First-principles data

* Cl/Si(100)-(2×1) (two Cl per dimer, one on each atom), one impact of a neutral 25 eV Ne atom, incident along the surface normal, on a trajectory passing 1.91 Å from the Si atom 1.2 Å below the top and 0.14 Å from the Si atom 2.5 Å below the top, substrate at 0 K, depth measured down from the topmost host atom, negative above it: r²SCAN molecular dynamics (remark: one trajectory, not a mean) E_kin,slab(t = 351.2 fs) 4.93 eV, E_kin,slab(t = 393.2 fs) 3.89 eV
* β-Si3N4(0001) with 6.0 NH2 and 6.0 NH per nm² after 6.0 NH2 per nm² were exchanged for F, one impact of a neutral 25 eV Ar atom, normal impact, in-plane distance from the aim point 0.14 Å for H (height 0.7 Å) and 0.53 Å for N (depth 0.2 Å), sample at 0 K, depths referenced to the topmost host atom, negative outward: r²SCAN molecular dynamics (remark: the total energy wasn't well conserved; one trajectory, not a mean) E_kin,slab(t = 226.1 fs) 4.94 eV, E_kin,slab(t = 266.8 fs) 5.42 eV